Calculated properties

BEEF-vdW gives Cr2NiGe [P4/mmm] an electronic density of states near the Fermi level (within about 0.2 eV) of 0.801 states/eV per atom and a mean Fermi velocity ⟨vF⟩ of 3.154 10⁵ m/s.
PET-MAD-S 1.6 (machine-learned potential) gives trigonal Cd4S2SeTe [P3m1] an elastic modulus C44 of 13.44 GPa, a Hill-averaged Poisson ratio of 0.358, a longitudinal wave velocity of the polycrystalline aggregate of 3.682 km s⁻¹, a polycrystalline transverse sound velocity of 1.733 km s⁻¹ and a Debye temperature derived from elastic moduli of 190.2 K.
DFT-LDA gives orthorhombic Sb5GaP5As [Pmm2] (keeping the In5GaP5As lattice) a calculated Eg of 0.00 eV.
r2SCAN meta-GGA gives TiCo5Al4 [P4/mmm] (+1% uniaxial strain along [110]) an electronic density of states near the Fermi level (within about 0.2 eV) of 0.520 states/eV per atom, a spin polarization around the Fermi energy of 17.91 % and a largest local spin magnetic moment μ_spin of 0.544 μB.
mBEEF predicts that orthorhombic Mg2PdO3 [Immm] (sheared by +2.25% between the [100] and [010] axes) has a calculated Eg of 0.00 eV.
HSE06 hybrid DFT predicts that tetragonal CdPb4S5 [I4/mmm] ([100] axis strained uniaxially by +2%) has a calculated minimum direct band gap of 1.319 eV, an E_strain of 1.875 meV per atom and a uniaxial stress (tension positive) of 1.232 GPa.
rVV10 predicts that monoclinic C6H6N2OS2 [P21] has a formation enthalpy of -0.14 eV atom⁻¹.
DFT (PBEsol) gives MgAl2GeN4 [I-42m] a VRH shear modulus G of 97.56 GPa, a Hill-averaged Young's modulus of 248.3 GPa, an elastic modulus C11 of 263.4 GPa, an elastic modulus C12 of 132.4 GPa and an elastic modulus C13 of 152.6 GPa.
mBJ gives trigonal Ga7AlS8 [P3m1] (+2% biaxial (0001) strain at constant perpendicular cell length) an effective mass of electrons of 0.81 m_e.
PET-MAD-S 1.6 (machine-learned potential) predicts that monoclinic HfGe2Si3N8 [Cc] has a VRH shear modulus G of 94.22 GPa, a Hill-averaged Young's modulus of 242.2 GPa, a Hill-averaged Poisson ratio of 0.285, a longitudinal wave velocity of the polycrystalline aggregate of 7.817 km s⁻¹, a polycrystalline transverse sound velocity of 4.285 km s⁻¹ and a Debye temperature derived from elastic moduli of 620.9 K.
AM05 predicts that tetragonal digallium pentatelluride [I4/m] has a hole conductivity effective mass (directional harmonic mean) of 0.303 m_e.
HSE06 hybrid DFT gives cubic BaBiS3 [Pm-3m] a Hill-averaged Poisson ratio of 0.278, a longitudinal wave velocity of the polycrystalline aggregate of 4.278 km s⁻¹, a polycrystalline transverse sound velocity of 2.374 km s⁻¹ and a Debye temperature derived from elastic moduli of 259.2 K.
PBE0 gives orthorhombic CdMnSSe [Pmm2] a calculated Eg of 2.23 eV.
RPA@r2SCAN predicts that cubic LaAlO3 [Pm-3m] has a formation enthalpy of -3.63 eV atom⁻¹. Experimentally, La2Al2O6 (R-3c) has a formation enthalpy of -3588 kJ/mol (298 K).
HSE06 hybrid DFT predicts that TaAl2 [Pnma] has a formation enthalpy of -0.34 eV atom⁻¹.
HSE06+D3 predicts that HP1-silicon disulfide ([001] axis strained uniaxially by -2.4%) has a maximum first-shell bond length around silicon of 2.132 Å and a mean transverse strain ε_trans of 0.691 %.